Simulation summary

formula; symmetry; case; functional; remark; spin density integrated over the atom's Voronoi cell [electrons]
o-HfO₂; Pca2₁, orthorhombic; Sc_Hf-F_O associate, charge +1, spin 1/2, on the O site with 3 Hf at a mean 2.10 Å, about C1 symmetry, nucleus: Hf with 7 O at 2.09 to 2.21 Å, 2.14 Å from the atom with the most spin; PBEsol on HSE06 geometries; "a lower, rearranged state exists; the electron may be partly the host's own"; -0.010
3C-SiC; F4̄3m, cubic; B_Si-B_C associate, 3C polytype, charge +1, spin 1/2, about Cs symmetry, nucleus: C with 4 Si at 1.88 to 1.89 Å, 6.16 Å from the atom with the most spin, mean of 2 alike; r²SCAN on HSE06 geometries; probably depends on the cell's size; 0.022